Computed values

With LDA (VWN), we obtain for trigonal Sn$_3$Se$_4$Te$_2$ [#164] an average DOS within approximately ±0.2 eV of the Fermi level of 0.257 states/eV per atom.